We ran hybrid DFT (HSE06) on Ca3 Mn1 Mo3 Na1 O16 (P-4) and found that its theoretical E_gap with SO coupling is 2.26 eV.